| Compound | Symmetry | Case | Theory | Remark | Result |
|---|---|---|---|---|---|
| Ga4V2Zn | I4/mmm, no. 139 | on the lattice of MgV2Ga4 | r²SCAN+rVV10 | - | density of states within about 0.2 eV of the Fermi energy 0.413 states/eV per atom |
| N2S2Ti3Zr | P3m1, no. 156 | - | r²SCAN | - | intrinsic resistivity at 300 K 25.1 μΩ cm |
| Ga4Al | C2/m | - | PET-MAD-S 1.6 (machine-learned potential) | - | lowest q = 0 optical phonon frequency ν_opt (minus sign if imaginary) 49.51 1/cm |
| C49 titanium disilicide | - | +4.5% uniaxial strain along [001], other dimensions held | HSE | without LO-TO splitting | highest-frequency Γ mode without LO–TO splitting 429 1/cm |